Calculations on MgScO(BO3) (space group Pmc21) with r²SCAN yield a mean atomic volume of 10.2 Å³/atom.

With r²SCAN, we obtain for Y₂Cl₃ (space group C2/m, no. 12) a net magnetic moment μ of 0.00 μB per atom.

With r2SCAN+U, we obtain for ScWO4 (space group Cmmm) a D_calc of 6.93 g cm⁻³ and an E_hull (compound itself excluded from the hull) of -14 meV/atom.

With r²SCAN, we obtain for MnRu₃Si₈ (space group C2/m, no. 12) a mean atomic volume of 13.7 Å³/atom.